First-principles data

When CCO* dissociation into CO* and C* on W(110) is calculated with optB88-vdW//rev-vdW-DF2 (remark: the same calculation in rev-vdW-DF2 missed its lab check), the activation energy from the adsorbed reactant is 0.77 eV.
When wz-Al0.67Sc0.33N:Mg,Ti with 2.08% Mg and 2.08% Ti as percentages of all cation sites (stress-free, one quasi-random Al30Sc16TiMgN48 cell) is calculated with r2SCAN+rVV10, the mean Z*⊥(Al), perpendicular to c is 2.65 e, the Z*33(Al), mean, with axis 3 along c is 2.77 e, the mean Z*⊥(Sc), perpendicular to c is 2.99 e, the Z*33(Sc), mean, with axis 3 along c is 3.26 e, the mean Z*⊥(Mg), perpendicular to c is 1.83 e and the Z*33(Mg), mean, with axis 3 along c is 1.95 e.
When the reaction GeH3* + H* → GeH2* + H2(g) (elimination from an adsorbed fragment; the group's H leaves with the other site's H) at the two atoms of one dimer (Ge-GeH3 and Ge-H) on H-terminated Ge(001)-(2×1) except at the reaction site (2.56 nm² cell) is calculated with RPBE//r2SCAN+rVV10 (remark: not checked against measurements; a lower path may exist; may be too high, as the path was followed without spin; the path's product lies well above the lowest), the reverse activation energy from the adsorbed products is 0.26 eV.
We ran r2SCAN ΔSCF on an O atom (of a hydroxyl; neighbours Ga at 1.88 Å (which has 4 O), Zn at 2.09 Å (4 O), Zn at 2.39 Å (4 O); H at 0.974 Å; 0.97 Å from the defect) at interstitial H (charge +1; as a hydroxyl; nearest metals Zn at 2.6 Å, Ga at 2.6 Å, Zn at 2.7 Å, In at 2.8 Å and In at 3.2 Å) in amorphous InGaZnO4 cooled from the melt at 3 K/ps (remark: a learned potential made the glass; includes a lasting rearrangement of the glass; without the cell's charged background, about 0.2 eV higher per unit of positive charge) and found that its O 1s core-level binding energy shift relative to the O average in the defect-free film is 1.59 eV.
We ran rev-vdW-DF2//r2SCAN+rVV10 on the reaction SiH3Cl(g) → SiH3* + Cl* (dissociative adsorption) at the two atoms of one dimer (bare Si and bare Si) on H-terminated Si(001)-(2×1) except at the reaction site (2.36 nm² cell) (remark: r2SCAN+rVV10 missed its lab check on barriers) and found that its Ea from the adsorbed state is 0.21 eV, its ΔETS with reactants at infinite separation as reference is -0.24 eV, its reverse barrier height Eb,rev is 2.06 eV and its ΔE‡_overall, largest rise from any state to a subsequent one is 0.21 eV.
When loss of O⁻ from gaseous SbOCl⁻ to give SbCl is calculated with ωB97M-V//ωB97X-D3(BJ) (remark: not checked against measurements), the 0 K dissociation energy is 4.84 eV.
We ran detailed balance with unit sticking on RPBE//rev-vdW-DF2 on the AlH3(N(CH3)3) surface species on Ir(111) (remark: the same calculation in rev-vdW-DF2 missed its lab check on binding energies) and found that its log10 of the thermal desorption rate constant k_des in s⁻¹ at 200 °C is -17.1, its log10 of the thermal desorption rate constant k_des in s⁻¹ at 300 °C is -11.2 and its log10 of the thermal desorption rate constant k_des in s⁻¹ at 400 °C is -7.0.
When dissociation of adsorbed CH3CH(CH3)NC(CH3)N into CH3CH(CH3)NCCH3* and N* on Al-terminated θ-CuAl2(001) is calculated with optB88-vdW//rev-vdW-DF2 (remark: not checked against measurements), the reaction energy E_rxn, non-interacting separate adsorbates is -0.04 eV.
We ran ωB97X-D3(BJ) on gaseous WO2Cl⁻ (singlet, anion of: chlorodioxotungsten) and found that its Hirshfeld charge q(W) is 0.21 e, its Hirshfeld charge on each O atom is -0.46 e and its Hirshfeld charge q(Cl) is -0.29 e.
When a Zn atom (bonded to 4 O; 3.02 Å from the defect) at an O vacancy holding two H (charge 0; as two H on metals; the missing O was bonded to 1 Ga and 3 Zn; nearest metals Zn at 1.6 Å, Ga at 1.9 Å, Zn at 1.9 Å, Zn at 3.0 Å and Zn at 3.2 Å) in amorphous Ga-Zn oxide (Ga:Zn = 1:2) is calculated with HSE06 on r2SCAN geometries (remark: such values missed their lab check; a learned potential made the glass), the ⁶⁷Zn NQCC (C_Q) is -27.9 MHz.
We ran rev-vdW-DF2//r2SCAN+rVV10 on MoO2Cl2 adsorbed on a full inhibitor layer of hexamethyldisilazane (bound by SiMe3(NHSiMe3) → Si2C6H18N* + ½ H2; 1.7 per nm²) on bare TiN(100) (1.78 nm² cell) (remark: not checked against measurements; its electronic state is in doubt) and found that its molecular E_ads, negative for exothermic adsorption is -3.02 eV.
We ran PBEsol (partly with r2SCAN force constants) + T-matrix and Boltzmann transport on Ca replacing Si in beta-silicon nitride (space group P63/m, no. 176) (charge -2, no free-carrier scattering, 1e20 defects/cm³) (remark: the same calculation in r2SCAN missed its lab check on dopants that give free carriers; the defect's scattering is probably a little low; this method makes the pure crystal's conductivity far too high) and found that its average inverse relaxation time for phonon-defect scattering at 2 THz is 15 ns⁻¹, its average inverse relaxation time for phonon-defect scattering at 3 THz is 260 ns⁻¹, its average inverse relaxation time for phonon-defect scattering at 4 THz is 240 ns⁻¹, its average inverse relaxation time for phonon-defect scattering at 6 THz is 240 ns⁻¹, its average inverse relaxation time for phonon-defect scattering at 8 THz is 200 ns⁻¹ and its average inverse relaxation time for phonon-defect scattering at 12 THz is 150 ns⁻¹.
We ran r²SCAN on HfO2 (space group P21/c) (baddeleyite structure, axes a < b < c, β = 100°, in compression along [001], other stresses relaxed) and found that its deformation energy (0.8% compressive strain) is 0.5 meV per atom, its deformation energy (2% compressive strain) is 2.9 meV per atom, its deformation energy (4% compressive strain) is 11.3 meV per atom, its deformation energy (6% compressive strain) is 25.2 meV per atom, its deformation energy (8% compressive strain) is 44.5 meV per atom and its deformation energy (10% compressive strain) is 68.9 meV per atom.
When the reaction NbH3Cp2(g) + 2 Si2H6(g) → NbSi2(s) + 2 cyclo[CH(SiH3)CHCHCHCH](g) + 9/2 H2(g) is calculated with CCSD(T) with measured sublimation enthalpies and rev-vdW-DF2's formation energy of the solid, the 298 K reaction enthalpy is -1.40 eV.
When a C atom (in C6H18N3Zr; bonded to 3 H and N; one of 6 alike) of the adsorbed product of the step O-H* + Zr(NMe2)4 → O-Zr(NMe2)3* + HNMe2 on α-cristobalite SiO2(101) with 4.9 single silanols per nm² (coverage 0.61 per nm²) is calculated with r2SCAN ΔSCF on r2SCAN+rVV10 geometries (remark: its lab check passed, but had no case like this; the product may have lower forms), the carbon 1s ionisation energy referred to the adsorbate-free surface's vacuum level after calibration against a single measured line is 290.67 eV.
We ran r²SCAN on an O atom (bonded to 3 Ga; 3.83 Å from the defect) at an O vacancy (charge +2; the missing O was bonded to 3 Ga; nearest metals Ga at 2.6 Å, Ga at 2.8 Å, Ga at 2.8 Å, Ga at 3.0 Å and Ga at 3.2 Å) in amorphous Ga2O3 (remark: such values missed their lab check; a learned potential made the glass) and found that its electric quadrupole coupling constant C_Q of the O-17 nucleus is 5.49 MHz and its electric field gradient asymmetry parameter is 0.60.
We ran DD-PBE0 + transition-state theory with r2SCAN prefactors on an O vacancy in amorphous In-Ga-Zn oxide (In:Ga:Zn = 2:1:1) (171-atom sample no. 5) (remark: a learned potential made the glass; not checked against measurements) and found that its trap-limited defect diffusivity at 100 °C as log10(D in cm²/s), EF at the CBM, trapping in charge state 0 is -33.0, its trap-limited defect diffusivity at 200 °C as log10(D in cm²/s), EF at the CBM, trapping in charge state 0 is -26.2, its trap-limited defect diffusivity at 300 °C as log10(D in cm²/s), EF at the CBM, trapping in charge state 0 is -21.7 and its trap-limited defect diffusivity at 400 °C as log10(D in cm²/s), EF at the CBM, trapping in charge state 0 is -18.6.
We ran RPBE//rev-vdW-DF2 on the dissociation of adsorbed HCN into adsorbed CN and adsorbed H on the Si-terminated (021) surface of C49-TiSi2 (indexed with a < c < b) and found that its activation energy from the adsorbed reactant is 1.05 eV and its energy of the activated complex relative to the reactant in the gas phase is -0.07 eV.
When the Pd⁻ + OH channel in DEA to Pd(OH) in the gas phase is calculated with r2SCAN-D4//ωB97X-D3(BJ) (remark: not checked against measurements), the 0 K thermochemical threshold energy is 1.83 eV.
We ran harmonic transition-state theory on r2SCAN+rVV10//rev-vdW-DF2 on the decomposition of an adsorbed C6 chain to adsorbed CCCC and adsorbed C2 on IrAl(110) with mixed Al/Ir termination (chain-C6: a chain of bare carbon atoms) (remark: the same calculation in rev-vdW-DF2 missed its lab check on barriers) and found that its log10 of the forward rate constant in s⁻¹ at 200 °C is 0.6, its log10 of the forward rate constant in s⁻¹ at 300 °C is 2.6, its log10 of the forward rate constant in s⁻¹ at 400 °C is 4.1 and its common logarithm of the rate constant of the back reaction in s⁻¹ per site, at 300 °C and unit coverages is -1.8.
We ran r2SCAN-D4/SMD//B3LYP-D4 on the aqueous cleavage of the Si-C bond of SiF-CH2 at a corner of the cage Si4(CH2)6, whose other corners bear H (a cluster model of SiC) by acid hydrolysis with H3O⁺ (3 further explicit waters, etchant at 1 mol/L, direct path with no adduct) (remark: this method missed its lab check; probably too high, as the hydronium must stay beside the bond) and found that its ΔGRC relative to isolated reactants (T = 25 °C) is 33.7 kJ/mol, its Gibbs energy of the transition state relative to the separated reactants (Si-O forms, Si-C breaks and 4 H transfers, 25 °C) is 180.3 kJ/mol and its relative Gibbs energy of the post-reaction complex (25 °C, separated reactants as zero) is -35.8 kJ/mol.
We ran HSE06 on r2SCAN geometries on GeTe (space group R3m) (polar rhombohedral structure, in tension along [10-10], other stresses relaxed) (remark: the same calculation in r2SCAN missed its lab check; a rough estimate, from a coarse k-mesh; the functionals may not fail in the same way) and found that its ideal tensile strength estimated at the r2SCAN peak strain is 1.63 GPa.
We ran r2SCAN+rVV10 on the reaction WF5* → WF4* + F* (further dissociation; following WF6 → WF5* + F*; the grafted W is bonded to four Mo of the surface) on bare Mo(110) (1.12 nm² cell) and found that its zero-point vibrational energy correction to the barrier height is 0.00 eV and its ZPE(final state) − ZPE(initial state) is -0.02 eV.
We ran harmonic transition-state theory on r2SCAN+rVV10//rev-vdW-DF2 on *CH2CHC → *CHCHC + *H over Rh(211) (remark: the same calculation in rev-vdW-DF2 missed its lab check on barriers; the slab's lower magnetic state isn't used) and found that its log10 of the forward rate constant in s⁻¹ at 200 °C is 10.7, its log10 of the forward rate constant in s⁻¹ at 300 °C is 11.1, its log10 of the forward rate constant in s⁻¹ at 400 °C is 11.4 and its common logarithm of the rate constant of the back reaction in s⁻¹ per site, at 300 °C and unit coverages is 7.2.
We ran a collision-limit estimate on ωB97M(2)//PBE0-D3(BJ) with Lindemann falloff on the gas-phase reaction BHBr2 → BHBr + Br (remark: not checked against measurements) and found that its upper bound on the rate constant as log10(k/s⁻¹), 300 °C, 100 Pa N2 is -26.6.
We ran RPBE//r2SCAN+rVV10 on the etch step (*NH)2(*O)Si(OH) + HF(g) → (*NH)(*O)SiF(OH) + *NH2 (HF breaking the Si-N back bond) on amorphous Si2N2O with 1.7 NH2, 3.4 OH and 3.4 NH per nm² (at the Si that starts bonded to O at 1.62, O at 1.66, N at 1.70 and N at 1.73 Å, whose 1.73 Å bond breaks, 1.18 nm² cell) (remark: not checked against measurements; one patch of a glass that a learned potential made; one site of one small amorphous model; the surface is metastable, as it has a lower form) and found that its pre-reaction adsorption energy (negative = favorable) is -0.42 eV and its reaction energy from separated reactants to product at the most favorable site found is -0.60 eV.
When rock-salt yttrium monoselenide (space group Fm-3m, no. 225) (r2SCAN structure) is calculated with r2SCAN + Boltzmann transport with a constant mean free path (remark: this method missed its lab check; the lattice has imaginary phonons at 295 K in one or more functionals), the ordinary RH at 295 K (low-field limit, negative if electron-like) is -2.35 ×10⁻¹⁰ m³/C.
We ran PBE0-D3(BJ) on r2SCAN+rVV10 geometries on the reaction Nb-O + H2O → Nb-OH + H-O of one molecule with one Nb-O bond in a-Nb2O5 (at one 1.88 Å bond picked for a low transition state, with the attacked Nb bonded to 5 O, and the leaving O to 2 Nb at an angle of 99° to the bond) (remark: the same calculation in r2SCAN+rVV10 missed its lab check on reaction energies; a learned potential made the glass; other bonds change too; the search is unsure in glasses with a metal; the molecule splits at another bond first; the attacked bond doesn't fully break) and found that its ΔE_rxn (vs. free molecule + empty glass, negative = favourable) is -1.32 eV.
When MoF5 + SiH3 → MoF4 + SiH3F (abstraction, gas phase) is calculated with PBE0-D3(BJ)//ωB97X-D3(BJ) (remark: the same calculation in ωB97M-V missed its lab check on transition metals' reaction enthalpies), the ΔHr(T = 298 K) is -222.8 kJ/mol.
We ran B3LYP-D4/C-PCM with no outer waters on [Mn(NH3)4(H2O)2]3+ in water (octahedral, quintet) and found that its maximum harmonic vibrational wavenumber is 3820 cm^-1.
When the band of the Si-C stretch of CH bonded to C and Si (mixed with the motion of the slab's own bonds; 2 modes per cell) at the reacting site after the step C2H2(g) → C2H2* (at the two atoms of one dimer (bare Si and bare Si)) on otherwise H-covered 3C-SiC(001)-2×1 (1.5 nm² cell) is calculated with PBEsol (remark: not checked against measurements; the product may have lower forms; less sure, as it couples to atoms that were held; rough, from few k-points), the infrared intensity per cell, sum of the two in-plane polarizations is 2.1 km/mol.
We ran RPBE on a Cl interstitial defect in copper (space group Fm-3m, no. 225) (remark: not checked against measurements; may not be converged with the cell's size) and found that its relative formation energy of Cl (most stable site = 0) is 2.13 eV.